With GGA-PBE, we obtain for wolframite-type scandium orthotantalate(001) surface (5.2 Å thick) a ⟨d_NN⟩ of 1.908 angstrom, a separation of the film's two opposite outermost atomic planes of 4.255 angstrom and a closest atom–atom distance of 1.835 angstrom. With BLYP, we obtain for a neutral Si vacancy in SnSiGe2 (space group P-4m2) (32-atom cell, from the pure elements) (remark: doubtful: it includes the strain energy of another functional's geometry) an energy of formation of 1.32 eV. Calculations on trigonal LuSc2N3(10-10) surface (space group P-3m1, No. 164) (5.6 Å thick) with GGA-PBEsol yield a surface energy of 3.37 J/m². With GGA-PBEsol, we obtain for the (11-20) surface of Zr2AlC MAX phase (space group P63/mmc) (6.5 Å film) a mean density of states in a window of roughly ±0.2 eV centred on E_F of 0.646 states/eV per atom. With rev-vdW-DF2, we obtain for rhombohedral HfTaCN(11-20) surface (space group R3m, No. 160) (9.5 Å thick) a mean density of states in a window of roughly ±0.2 eV centred on E_F of 0.308 states/eV per atom. Calculations on hexagonal W2CSi(11-20) surface (space group P-6m2, No. 187) (8.9 Å thick) with GGA-PBE (remark: doubtful: it includes the strain energy of another functional's geometry) yield a surface energy of 2.58 J/m². Calculations on the (10-10) surface of MgZrN2 (space group R-3m) (5.6 Å film) with PET-OMAD-S (machine-learned potential) yield a surface energy of 3.02 J/m². With HSE06@PBE, we obtain for a (10-10)-oriented film of silicon(IV) oxide (SiO2) (thickness t ≈ 7 Å) a computed band gap of 4.03 eV. With Stillinger-Weber (force field), we obtain for orthorhombic ZnCdTeSe (space group Pmm2, No. 25) a Γ-point frequency of the computational cell's topmost phonon branch of 301.6 cm⁻¹ and a mixing energy relative to Cd2TeSe and Zn2TeSe in the P-4m2 structure of 12.07 meV per atom. Calculations on a two-dimensional crystal of monoclinic hafnium trisulphide (HfS3) (space group P2_1/m, No. 11) (layer number N = 1) with optB88-vdW yield a CBM effective mass of 0.43 m0. With PBE+D3(BJ), we obtain for alpha-tin(II) oxide (space group P4/nmm, No. 129) a cell length a of 3.838 angstrom, a c-axis lattice parameter of 4.747 angstrom, a ρ of 6.397 g cm⁻³, a ⟨d_NN⟩ of 2.243 angstrom and an average interlayer spacing of 4.747 angstrom. Experimentally, it has a = 3.796 Å (litharge type (B10)) and a density of 6.446 g/cm³ (tetragonal, 273 K). Calculations on monoclinic ordered Cd0.5Zn0.5Cl2 (space group C2/m, No. 12) with PBE+D3(BJ) yield a computed band gap of 3.63 eV. Calculations on tetragonal ordered AlP0.4As0.6(100) surface (space group I-4m2, No. 119) (4.0 Å thick) with GGA-PBEsol yield a surface energy of 0.72 J/m². Calculations on a neutral Se vacancy (next to 3 Ta) in TaMoSe4 (space group P-6m2) (24-atom cell, from the pure elements) with PET-OMAD-S (machine-learned potential) (remark: doubtful: it includes the strain energy of another functional's geometry) yield an energy of formation of 2.83 eV. Calculations on a H_{i}^{0} center in cubic lanthanum hexaboride (LaB6) (space group Pm-3m, No. 221) (simulation box of 28 atoms) with GGA-PBE yield a maximum host-atom displacement Δr_max of 0.032 angstrom. Calculations on trigonal AuCuSn2(10-10) surface (space group P-3m1, No. 164) (11.2 Å thick) with rev-vdW-DF2 (remark: doubtful: it includes the strain energy of another functional's geometry) yield a surface energy of 0.81 J/m². Calculations on PtPdSi (space group I-4m2) (under +3% of biaxial strain in the (001) plane) with GGA-PBE yield a mean density of states in a window of roughly ±0.4 eV centred on E_F of 0.359 states/eV per atom. Calculations on a Mn_{V} center in orthorhombic TiVSi4 (space group Amm2, No. 38) (1 of 6 replaced) with r²SCAN yield a mean density of states in a window of roughly ±0.4 eV centred on E_F of 0.394 states/eV per atom, a spin polarization P close to the Fermi level of 4.81 %, a net spin magnetic moment per cell of 3.514 μ_B and a largest local spin magnetic moment μ_spin of 2.632 μ_B. Calculations on a V_{In}^{0} center in trigonal ordered In0.5Al0.5Sb (space group P3m1, No. 156) (36-atom simulation cell, with respect to the elemental phases) with PET-OMat-S (machine-learned potential) yield an energy of formation of 2.05 eV. Calculations on a neutral Ta vacancy (7-fold site) in Ta3B4 (space group Immm) (35-atom cell, B-rich) with MS2 (remark: doubtful: it includes the strain energy of another functional's geometry) yield an energy of formation of 1.50 eV. Calculations on cubic MgAg2Al (space group Fm-3m, No. 225) with PET-OMAD-S (machine-learned potential) yield a mean atomic volume of 16.6 A^3/atom. With r²SCAN, we obtain for a Ga_{Sn} center in orthorhombic copper iron tin sulphide (Cu2FeSnS4) (space group Fmm2, No. 42) (1 of 4 replaced) a computed widest DOS gap near the Fermi level E_F of 0.256 eV and a computed energy separation between the highest filled and lowest empty states of 0.000 eV. In experiments on undoped Cu2FeSnS4 (I-42m), the band gap is 1.5 eV. With PET-OMAD-S (machine-learned potential), we obtain for delta-tungsten mononitride(11-20) surface (7.2 Å thick) a surface energy of 1.93 J/m². Calculations on monoclinic Ni3In2Sb2 (space group Cm, No. 8) with GGA-PBE yield a softest optical mode frequency at q = 0 (negative if unstable) of 86.64 cm⁻¹.